First-principles data

- zinc-blende GaAs, Si–vacancy defect pair (SiAs–VAs), charge 0, atom: As with 4 Ga at 2.40 to 2.48 Å, 4.1 Å from the defect: HSE06 ΔSCF on r2SCAN geometries (remark: such values missed their lab check; one k-point can split like atoms by about 0.3 eV) As 3d core-level shift relative to the perfect crystal 0.20 eV